* LiMnCrO4 (space group Imma), element: Li: PBEsol+U+V (each end's U and V by linear response) PBEsol+U+V mean deinsertion voltage from the starting composition to the Li-free host 5.34 V
* Li2MnSiO4 (space group I-4), element: Li: PBEsol+U+V (each end's U and V by linear response) PBEsol+U+V mean deinsertion voltage from the starting composition to the Li-free host 4.26 V
* Li2Mn2(SO4)3 (space group Fmm2, no. 42), element: Li: PBEsol+U+V (each end's U and V by linear response) PBEsol+U+V mean deinsertion voltage from the starting composition to the Li-free host 5.30 V